Computed values

## orthorhombic As2Ga3P (Imm2, No. 44), (0 1 0) facet, 11.8 Å thin film
r2SCAN results
E_surf: 0.72 J m⁻²

## HfTiO4 (P21), (001) surface, 5.1 Å film
PBEsol results
E_surf: 2.51 J m⁻²